First-principles data

We ran r2SCAN meta-GGA on tungsten-site vanadium (site 1 of 2) in Zr2W2C3 (#160) (substituted fraction x = 1/8) (remark: doubtful: it includes the strain energy of another functional's geometry) and found that its substitution energy is -0.65 eV.
When Al substituting for Sn in GaSn (I-4m2) (1 in 16) is calculated with PET-OMAD-S (machine-learned potential), the substitution energy is 0.33 eV.
When silicon-site indium (site 2 of 2) in NiSi3P4 (#121) (substituted fraction x = 1/12) is calculated with DFT (PBEsol), the substitution energy is 0.75 eV.
We ran PET-MAD-S 1.6 (machine-learned potential) on rhodium-site iridium in Ru5Rh2 (#12) (substituted fraction x = 1/10) and found that its substitution energy is -0.15 eV.